First-principles data

When a dilute Cu solute in N$_3$Nb$_2$Ta (P$\bar{6}$m2) is calculated with r²SCAN, the solution energy of Cu is 2.41 eV, the solution energy of Cu referenced to its chemical potential at saturation is 2.41 eV, the Cu-induced volume change per dopant atom is -2.5 Å^3 and the ΔH$_{sol}$(saturation) − ΔH$_{sol}$(elemental reference) is 0.00 eV.
We ran r²SCAN on a dilute Cu solute in C$_4$Hf$_3$W (P6$_3$/mmc) and found that its solution energy of Cu is 3.07 eV, its solution energy of Cu referenced to its chemical potential at saturation is 3.07 eV, its Cu-induced volume change per dopant atom is 10.5 Å^3 and its ΔH$_{sol}$(saturation) − ΔH$_{sol}$(elemental reference) is 0.00 eV.
We ran r²SCAN on a dilute Cu solute in ZrWC2 (R-3m) and found that its solution energy of Cu is 2.14 eV, its solution energy of Cu referenced to its chemical potential at saturation is 2.14 eV, its Cu-induced volume change per dopant atom is 9.0 Å^3 and its ΔH$_{sol}$(saturation) − ΔH$_{sol}$(elemental reference) is 0.00 eV.
When a dilute Cu solute in Ti4GaC3 (P63/mmc) is calculated with r²SCAN, the solution energy of Cu is 1.00 eV, the solution energy of Cu referenced to its chemical potential at saturation is 1.00 eV, the Cu-induced volume change per dopant atom is -0.6 Å^3 and the ΔH$_{sol}$(saturation) − ΔH$_{sol}$(elemental reference) is 0.00 eV.
We ran r²SCAN on a dilute Cu solute in CMoOs (P6$_3$mc) and found that its solution energy of Cu is 1.93 eV, its solution energy of Cu referenced to its chemical potential at saturation is 1.93 eV, its Cu-induced volume change per dopant atom is -1.9 Å^3 and its ΔH$_{sol}$(saturation) − ΔH$_{sol}$(elemental reference) is 0.00 eV.
We ran r²SCAN on a dilute Cu solute in ordered W$_{0.75}$Mo$_{0.25}$C (P6$_3$/mmc) and found that its solution energy of Cu is 1.20 eV, its solution energy of Cu referenced to its chemical potential at saturation is 1.20 eV, its Cu-induced volume change per dopant atom is -2.1 Å^3 and its ΔH$_{sol}$(saturation) − ΔH$_{sol}$(elemental reference) is 0.00 eV.
When a dilute Cu solute in W2B3 (Pnma) is calculated with r²SCAN, the solution energy of Cu is 2.37 eV, the solution energy of Cu referenced to its chemical potential at saturation is 2.37 eV, the Cu-induced volume change per dopant atom is -0.6 Å^3 and the ΔH$_{sol}$(saturation) − ΔH$_{sol}$(elemental reference) is 0.00 eV.
We ran r²SCAN on a dilute Cu solute in ScHfW3C5 (Pmma) and found that its solution energy of Cu is 2.50 eV, its solution energy of Cu referenced to its chemical potential at saturation is 2.50 eV, its Cu-induced volume change per dopant atom is 11.1 Å^3 and its ΔH$_{sol}$(saturation) − ΔH$_{sol}$(elemental reference) is 0.00 eV.